* InGaZnO4 in a low-density amorphous state at 5.53 g/cm³, O atom (bonded to 3 In and 1 Ga; 3.21 Å from the defect) at an O vacancy holding one H (charge -1; as H on metal; the missing O was bonded to 3 In and 1 Ga; nearest metals Ga at 1.9 Å, In at 2.6 Å, In at 2.7 Å, In at 3.1 Å and Ga at 3.2 Å): r²SCAN (remark: such values missed their lab check; a learned potential made the glass; metals trap two of the electrons, and in HSE06 such forms are almost never as stable as charge +1; includes a lasting rearrangement of the glass; the sign means little, as η is near 1) NQCC C_Q for ¹⁷O 1.86 MHz, quadrupolar asymmetry parameter η_Q 0.91